Simulation summary

Task: estimate the RPBE//rev-vdW-DF2 result for the reaction Ru(dmpd)* + O* → Ru(CH3C(CH)CHC(CH2)CH3)* + OH* on Ru(0001) (dmpd: 2,4-dimethylpentadienyl) (remark: this method puts whole depositions too far uphill).
Answer: energy change of the surface reaction, each species adsorbed on its own 0.48 eV

Task: estimate the r2SCAN+rVV10//rev-vdW-DF2 result for the dissociation step *Al(CH$_{3}$)Cl → *AlCl + *CH$_{3}$ on the (111) facet of Mo (remark: this method puts whole depositions too far uphill).
Answer: energy change of the surface reaction, each species adsorbed on its own -0.05 eV